According to r2SCAN+rVV10, methanol on clean Pt(111) (non-dissociative adsorption, θ = 0.94 nm⁻²) has a shortest bond from adsorbate O to surface Pt of 2.27 Å, a largest change in C-O bond length on adsorption of 0.023 Å, a largest change in O-H bond length on adsorption of 0.008 Å and a largest change in C-H bond length on adsorption of -0.004 Å.